TaW (Cmmm, #65) | PW91 | mean density of states in a window of roughly ±0.2 eV centred on E_F: 0.755 states/eV per atom | mean magnitude of the group velocity on the Fermi surface: 6.324 10⁵ m/s
LiMg2Pd (Fm-3m) | WC | mean density of states in a window of roughly ±0.2 eV centred on E_F: 0.400 states/eV per atom | mean magnitude of the group velocity on the Fermi surface: 8.320 10⁵ m/s
Ga2NAs (R3m, #160) | GGA-PBE | mean density of states in a window of roughly ±0.2 eV centred on E_F: 0.135 states/eV per atom
In2GaN2Sb (P3m1, #156) | GGA-PBEsol | mean density of states in a window of roughly ±0.2 eV centred on E_F: 0.210 states/eV per atom
Hf2Zr2C3N (R3m, #160), under uniaxial strain of +1% in the [0001] direction | LDA | mean density of states in a window of roughly ±0.2 eV centred on E_F: 0.165 states/eV per atom | E_strain: 1.704 meV/atom | uniaxial stress (tension positive): 4.440 GPa
PtCu6 (R-3m), -3% biaxial strain in the (0001) plane | r²SCAN | mean density of states in a window of roughly ±0.2 eV centred on E_F: 0.302 states/eV per atom | ⟨σ_∥⟩ (tension positive): -12.41 GPa
RuCuAl4 (Cmmm, #65), biaxial ε_∥ = +2%, (100) plane | GGA-PBEsol | mean density of states in a window of roughly ±0.2 eV centred on E_F: 0.296 states/eV per atom
WVS2Se2 (P3m1, #156) | PBE+rVV10L | mean density of states in a window of roughly ±0.2 eV centred on E_F: 0.250 states/eV per atom | near-E_F spin polarization: -42.86 % | maximum site-projected spin moment: 0.768 μB